Calculated properties

With PBEsol, we obtain for CaNi<sub>3</sub>Zn<sub>2</sub> [P6/mmm, #191] (on the lattice of CaNi3Al2) a magnetic moment of 0.00 Bohr magnetons per atom.

With LDA (VWN), we obtain for ScTiFe2Re2 [Imm2] a magnetic moment of 0.48 Bohr magnetons per atom.

Calculations on TiPdTe<sub>4</sub> [P-3m1, #164] (on the lattice of PtPdTe4) with WC yield a magnetic moment of 0.07 Bohr magnetons per atom.

With WC, we obtain for L10 VRh (on the lattice of VPt) a magnetic moment of 0.00 Bohr magnetons per atom.

With PBEsol+SOC, we obtain for MnGaP<sub>2</sub>O<sub>8</sub> [C2, #5] a magnetic moment of 0.33 Bohr magnetons per atom.

Calculations on CoSnCl<sub>5</sub>F [P1, #1] with HSE06 yield a magnetic moment of 0.38 Bohr magnetons per atom.

Calculations on Pd<sub>2</sub>CoNi [C2/m, #12] with r²SCAN yield a magnetic moment of 0.85 Bohr magnetons per atom.

Calculations on BaCrNiAs<sub>2</sub> [I-4m2, #119] (+2.4% biaxial strain in the (100) plane) with r²SCAN (remark: doubtful) yield a magnetic moment of 0.40 Bohr magnetons per atom.

With PBEsol+SOC, we obtain for Ag2CoSnS4 [I-42m] a magnetic moment of 0.00 Bohr magnetons per atom.

With rSCAN, we obtain for InMnO<sub>3</sub> [P6<sub>3</sub>/mmc, #194] (at 3 GPa) a magnetic moment of 0.80 Bohr magnetons per atom.

With r²SCAN, we obtain for alpha-MoCl<sub>3</sub> [C2/m, #12] a magnetic moment of 0.00 Bohr magnetons per atom.

With r²SCAN, we obtain for VZr<sub>2</sub>TiN<sub>4</sub> [Cmmm, #65] (remark: doubtful) a magnetic moment of 0.19 Bohr magnetons per atom.

Calculations on NiPt<sub>2</sub>Zn [P4/mmm, #123] with vdW-DF-C09 yield a magnetic moment of 0.10 Bohr magnetons per atom.

Calculations on PrTeF [P4/nmm, #129] with PBEsol yield a magnetic moment of 0.67 Bohr magnetons per atom.

Calculations on PbMn<sub>2</sub>I<sub>6</sub> [C2/m, #12] with r2SCAN+rVV10 yield a magnetic moment of 1.11 Bohr magnetons per atom.

Calculations on Mn<sub>5</sub>Pd [P4/mmm, #123] with PBEsol (remark: doubtful) yield a magnetic moment of 0.46 Bohr magnetons per atom.